Calculated properties

compound; system; theory; remark; result
the reaction MoI4* → MoI3* + I* on Mo(110) precovered with 10.7 Si per nm²; 1.12 nm² cell; harmonic transition-state theory on rev-vdW-DF2; "this method missed its lab check on clean surfaces' barriers; may be too fast, as any rise to the separated fragments isn't counted"; log10 of the reaction probability per collision from the gas (300 °C) 0.0
N2H4* dissociation to NH2NH* and H* on the Ir(211) surface at a Cp precoverage of 1.6 nm⁻²; cell cross-section 1.82 nm^2; harmonic transition-state theory on rev-vdW-DF2; "this method missed its lab check on clean surfaces' barriers; any barrier to entering the layer is left out"; log10 of the reaction probability per collision from the gas (300 °C, if the layer doesn't block it) 0.0
Si2Cl6* dissociation to 2 SiCl3* on TaSi2(10-12) (Si-terminated) with a preadsorbed CH3 coverage of 6.5 nm⁻²; cell cross-section 1.53 nm^2; harmonic transition-state theory on RPBE//rev-vdW-DF2; "the surface itself rearranges; the barrier may be too low, as DFT didn't follow the whole path; may be too fast, as any rise to the separated fragments isn't counted"; log10 of the reaction probability per collision from the gas (300 °C, if the layer doesn't block it) -27.4
SiH3CH3* → SiH2CH3* + H* on Co/Si-terminated CoSi(100) with 3.2 Me-amd per nm²; 1.56 nm² cell, Me-amd: N,N'-dimethylacetamidinate; harmonic transition-state theory on rev-vdW-DF2; "this method missed its lab check on clean surfaces' barriers; the layer has a lower arrangement that the search missed"; log10 of the reaction probability per collision from the gas (300 °C, if the layer doesn't block it) -5.6
reaction Rh(EtCp)(cod)* → Rh(cyclo[C(CHCH3)CHCHCHCH])(cod)* + H* on Rh(111) precovered with 10.2 H per nm²; 1.57 nm² cell, cod: 1,5-cyclooctadiene; harmonic transition-state theory on RPBE//rev-vdW-DF2; "any barrier to entering the layer is left out; may be too fast, as any rise to the separated fragments isn't counted"; log10 of the reaction probability per collision from the gas (300 °C, if the layer doesn't block it) -16.2
reaction Ru(dmbd)(CO)3* → Ru(CH3C(CH)C(CH2)CH3)(CO)3* + H* on Ru(10-15) precovered with 11.8 H per nm²; 1.69 nm² cell, dmbd: 2,3-dimethylbutadiene; harmonic transition-state theory on optB88-vdW//rev-vdW-DF2; "the same calculation in rev-vdW-DF2 missed its lab check on clean surfaces' barriers; may be too fast, as any rise to the separated fragments isn't counted"; log10 of the reaction probability per collision from the gas (300 °C, if the layer doesn't block it) 0.0
reaction Si3H8* → SiH3SiH2SiH2* + H* on Si-terminated MnP-type RhSi(011) (axes b < a < c) precovered with 4.4 PF3 per nm²; cell cross-section 1.58 nm^2; harmonic transition-state theory on r²SCAN+rVV10//rev-vdW-DF2; "the same calculation in rev-vdW-DF2 missed its lab check on clean surfaces' barriers; the saddle has no imaginary mode on a rigid slab; any barrier to entering the layer is left out"; log10 of the reaction probability per collision from the gas (300 °C, if the layer doesn't block it) -1.9
SiHCl3(ads) → SiHCl2(ads) + Cl(ads) on TiSi2(111) (C54 phase, Si termination, F precoverage 13.2 nm⁻²); cell cross-section 1.36 nm^2; harmonic transition-state theory on r²SCAN+rVV10//rev-vdW-DF2; "the same calculation in rev-vdW-DF2 missed its lab check on clean surfaces' barriers; the surface itself rearranges; counts from the reactant's rearranged layer; the search may have missed a lower arrangement of the layer; may include a further rebuilding of the surface; the layer is metastable; may be too fast, as any rise to the separated fragments isn't counted; further bonds break past the saddle"; log10 of the reaction probability per collision from the gas (300 °C, if the layer doesn't block it) -24.9
reaction SiH3CH3* → SiH2CH3* + H* on Si-terminated CoSi2(111) precovered with 2.7 Me-amd per nm²; 1.49 nm² cell, Me-amd: N,N'-dimethylacetamidinate; harmonic transition-state theory on optB88-vdW//rev-vdW-DF2; "the same calculation in rev-vdW-DF2 missed its lab check on clean surfaces' barriers; the layer has a lower arrangement that the search missed; counts from the reactant's rearranged layer; the top may be too high, as its layer is in a higher form than the reactant's"; log10 of the reaction probability per collision from the gas (300 °C, if the layer doesn't block it) -8.7
reaction Ni(dmap)2* → Ni(CH3N(CH3)CH2C(CH3)O)(dmap)* + H* on Al-terminated NiAl(100); dmap: 1-dimethylamino-2-propoxide; harmonic transition-state theory on RPBE//rev-vdW-DF2; the barrier may be too low, as DFT didn't follow the whole path; log10 of the reaction probability per collision from the gas (300 °C) 0.0
the reaction Al(C2H5)3* → Al(C2H5)2* + C2H5* on Al/Sc-terminated Al3Sc(111) precovered with 2.5 acac per nm²; 2.03 nm² cell, acac: acetylacetonate; harmonic transition-state theory on optB88-vdW//rev-vdW-DF2; "the same calculation in rev-vdW-DF2 missed its lab check on clean surfaces' barriers; the layer rearranges into a higher form than its reference, and a lower one may exist; any barrier to entering the layer is left out; may be too fast, as any rise to the separated fragments isn't counted"; log10 of the reaction probability per collision from the gas (300 °C, if the layer doesn't block it) -0.2
reaction Ni(CH2CHCH2)(Cp)* → Ni(CH2CHCH)(Cp)* + H* on Ni-terminated δ-Ni2Si(100) (axes b < a < c) precovered with 3.8 Cl per nm²; cell cross-section 1.05 nm^2; harmonic transition-state theory on r²SCAN+rVV10//rev-vdW-DF2; "the same calculation in rev-vdW-DF2 missed its lab check on clean surfaces' barriers; the barrier may be too high, as the path starts above the reactants' lowest state; the layer rearranges into a higher form than its reference, and a lower one may exist; may be too fast, as any rise to the separated fragments isn't counted"; log10 of the reaction probability per collision from the gas (300 °C, if the layer doesn't block it) 0.0
reaction Ni(acac)2* → Ni(acac)* + acac* on Ni/Si-terminated NiSi(111) precovered with 3.9 CH3 per nm²; 1.54 nm² cell, acac: acetylacetonate; harmonic transition-state theory on r²SCAN+rVV10//rev-vdW-DF2; "the same calculation in rev-vdW-DF2 missed its lab check on clean surfaces' barriers; the path may rise further; a lower path may have been missed; any barrier to entering the layer is left out; only an estimate, as no saddle converged; may be too fast, as any rise to the separated fragments isn't counted; DFT didn't follow the whole path"; log10 of the reaction probability per collision from the gas (300 °C, if the layer doesn't block it) 0.0
WO2Cl2(ads) → WOCl2(ads) + O(ads) on Si-terminated tetragonal WSi2(112), CH3-precovered at 4.8 nm⁻²; cell cross-section 1.24 nm^2; harmonic transition-state theory on r²SCAN+rVV10//rev-vdW-DF2; "the same calculation in rev-vdW-DF2 missed its lab check on clean surfaces' barriers; the saddle has no imaginary mode on a rigid slab; the surface itself rearranges; the layer rearranges into a higher form than its reference, and a lower one may exist; may be too fast, as any rise to the separated fragments isn't counted"; log10 of the reaction probability per collision from the gas (300 °C, if the layer doesn't block it) 0.0
the reaction Si3H8* → SiH3SiH2* + SiH3* on Si-terminated tetragonal MoSi2(112) precovered with 5.6 I per nm²; 1.24 nm² cell; harmonic transition-state theory on r²SCAN+rVV10//rev-vdW-DF2; "the same calculation in rev-vdW-DF2 missed its lab check on clean surfaces' barriers; the barrier may be far too high, as the path may not begin at the reactant's lowest pose; the surface itself rearranges; the layer rearranges into a higher form than its reference, and a lower one may exist; the search may have missed a lower arrangement of the layer; only an estimate, as no saddle converged"; log10 of the reaction probability per collision from the gas (300 °C, if the layer doesn't block it) -26.3
the reaction MoO2Br2* → MoOBr2* + O* on Si-terminated Mo3Si(110) precovered with 17.7 Mo per nm²; 1.35 nm² cell; harmonic transition-state theory on r²SCAN+rVV10//rev-vdW-DF2; "the same calculation in rev-vdW-DF2 missed its lab check on clean surfaces' barriers; the barrier may be too high, as the path starts above the reactants' lowest state; may be too fast, as any rise to the separated fragments isn't counted"; log10 of the reaction probability per collision from the gas (300 °C) 0.0
reaction Al(CH3)3* → Al(CH3)2* + CH3* on Al-terminated Al3Ta(110) precovered with 3.6 N(CH3)2 per nm²; cell cross-section 1.4 nm^2; harmonic transition-state theory on rev-vdW-DF2; "this method missed its lab check on clean surfaces' barriers; the saddle has no imaginary mode on a rigid slab; the layer rearranges into a higher form than its reference, and a lower one may exist; the barrier may be too low, as DFT didn't follow the whole path; the saddle is mainly another motion than the bond's breaking"; log10 of the reaction probability per collision from the gas (300 °C, if the layer doesn't block it) -9.7